Simulation summary

compound; case; method; remark; areal density of contacts from the film's Nb to the electrode's La [per nm²]; shortest length of contacts from the film's Nb to the electrode's La [Å]; mean length of contacts from the film's Nb to the electrode's La [Å]; areal density of contacts from the film's K to the electrode's La [per nm²]; shortest length of contacts from the film's K to the electrode's La [Å]; mean length of contacts from the film's K to the electrode's La [Å]
short-circuited metal-ferroelectric-metal capacitor of P4mm KNbO3(001) with LaO-terminated LaNiO3(001) as the metal; 17 cation planes thick, ending in NbO2, cubic perovskite LaNiO3 strained to fit the film, started as one domain, polarity named as it started, at the interface that the polarization points toward; r2SCAN+rVV10; "not checked against measurements; the film split into two opposed domains, so its polarization and field are only means"; 25.4; 3.60; 3.60; 6.3; 4.25; 4.25